First-principles data

When the surface reaction MoO<sub>2</sub>F<sub>2</sub>(ads) + Si(CH<sub>3</sub>)<sub>3</sub>(ads) → MoO<sub>2</sub>F(ads) + SiF(CH<sub>3</sub>)<sub>3</sub>(ads) on Mo(110) is calculated with rev-vdW-DF2 (remark: this method missed its lab check; a lower minimum lies just before the saddle; only an estimate, as no saddle converged; further bonds break past the saddle), the activation barrier from the separately adsorbed reactants is 1.53 eV.

We ran rev-vdW-DF2 on CHCHCCHO* + O* -> CHCHCCO* + OH* on Ir (111) (remark: this method missed its lab check) and found that its activation barrier from the separately adsorbed reactants is 1.91 eV.